Simulation summary

Task: estimate the DFT (PBEsol) result for Rh3ReAs4 (Pm).
Answer: N(E) within ~0.2 eV of EF 0.546 states/eV per atom

Q: What does PET-OMat-S (machine-learned potential) give for PbMnMgF6 (P312)?
A: The lowest zone-center optical phonon frequency (negative if imaginary) is 78.63 cm^-1.